1. Si<sub>2</sub>Ti (Cmcm), helium trapped by the titanium vacancy, He at a site neighboring 10 Si: r2SCAN q<sub>Bader</sub>(He) -0.09 e, He Bader volume 5.1 Å3
2. monoclinic HfO2 (P21/c), La on Hf's site next to interstitial Cu, net spin 1 μB at charge +1 and 0 μB at charge 0: DD-r2SCAN (remark: one vibration describes it poorly; the host also self-traps holes; from an extrapolated curve; such barriers missed their lab check, and real ones can be far lower) height of the crossing point above the initial-state minimum in the configuration coordinate diagram, hole capture at q = 0 0.64 eV
3. monoclinic O<sub>2</sub>Zr (P2<sub>1</sub>/c), Si–Sr defect pair (Si<sub>Zr</sub>–Sr<sub>Zr</sub>), ground-state structure at each charge state q: r2SCAN (remark: not checked against measurements) lowest principal value of the defect elastic dipole, q = -2, Fermi energy at the valence-band maximum (expansion positive) 15.6 eV, P<sub>2</sub> (principal elastic dipole components ordered P<sub>1</sub> ≤ P<sub>2</sub> ≤ P<sub>3</sub>, positive = expansive), q = -2, E<sub>F</sub> = E<sub>VBM</sub> 22.3 eV, P<sub>max</sub>(q = -2, E<sub>F</sub> = E<sub>VBM</sub>), largest eigenvalue of the elastic dipole tensor (positive = expansion) 30.8 eV
4. TaN (P-6m2), Be on N's site, rich limits set by the pure elements or spontaneous vacancies, ignoring other compounds: r2SCAN (remark: not checked against measurements; may not be converged with the cell's size) solution energy of Be under Ta-rich conditions, relative to bulk Be 3.96 eV, solution energy of Be under N-rich conditions, relative to bulk Be 6.62 eV
5. α-cristobalite SiO2(101) with 4.9 single silanols per nm², reaction La-O-H* + Zr(NMe2)4 → La-O-Zr(NMe2)3* + HNMe2 (next cycle's ligand exchange; following O-H* + LaCp3 → O-La(C5H5)2* + CpH and then O-La(C5H5)2* + H2O → O-La(C5H5)(OH)* + CpH and then O-La(C5H5)(OH)* + H2O → O-La(OH)2* + CpH; the grafted La is bonded to two O and two OH of the surface), 1.63 nm² cell: HSE06-D3(BJ)//r2SCAN+rVV10 (remark: not checked against measurements; includes a rearrangement of the surface; other bonds change too; the starting surface has a lower form) adsorption energy E<sub>ads</sub> of the reactant (negative = exothermic) -2.62 eV
6. amorphous In-Ga-Zn oxide (In:Ga:Zn = 10:1:1), In atom (bonded to 6 O at 2.14 to 2.33 Å), defect-free, quenched sample 5: r2SCAN with semicore states (remark: such values missed their lab check, which had only other elements; a learned potential made the glass) ¹¹⁵In C_Q -149 MHz
7. Si(100)-(2×1), with one NH2 and one H on each dimer, and every NH2 on the same side of the row, band of the Hf-N stretch of NH bonded to Hf and Si (one mode per cell) at the reacting site after the step N-H* + HfCl4 → N-HfCl3* + HCl, 1.2 nm² cell: PBEsol (remark: the product may have lower forms) average bond length for the stretching mode 1.999 angstrom
8. Ruddlesden-Popper Sr4Ti3O10 with 2 Pb for Sr in 2 formula units, lowest arrangement found, stress-free, space group P1, the ideal Ruddlesden-Popper cell's axes a ≤ b, single domain at 0 K and fixed strain: PBEsol (remark: the same calculation in r2SCAN+rVV10 missed its lab check; functionals disagree on whether it's polar; the cell is polar, so this may be a frozen ferroelectric's response) effective k value along a over ±1 MV/cm 171, induced polarization along the a axis at 1 MV/cm for the stiffer field polarity 14.93 μC cm⁻², stored energy density ∫E dP from 0 to 1 MV/cm along a, in the stiffer sense 5.59 J/cm³, electric-field-induced polarisation at 1 MV/cm along the softer of the ±a directions 15.15 μC cm⁻², ESD at 1 MV/cm along a (softer bias polarity) 5.59 J/cm³